| Crystal | Case | Method | Shortest bond from adsorbate N to surface Pt [Å] | Largest Δr(C–N) upon adsorption [Å] |
|---|---|---|---|---|
| HNMe2 adsorbed on Pt(111), with a quarter layer of O in fcc hollows (2×2) | coverage 0.94 × 10¹⁴ cm⁻², molecular state | r²SCAN+rVV10 | 2.18 | 0.030 |